* adsorbate-free W (110) facet, surface W atom (bonded to 10 W, and to Al of the adsorbate; level with the adsorbate-free surface's top heavy atom) beside intact adsorbed AlCl3, adsorption density 0.88 nm⁻²: RPBE ΔSCF on r2SCAN+rVV10 geometries (remark: its lab check passed, but had no case like this; at best metastable, as a reacted form is lower) binding energy of the W 4f7/2 photoemission line (zero at the Fermi level, calibrated using one measured line) 31.04 eV, EB(W 4f7/2) − EB(substrate W 4f7/2) -0.35 eV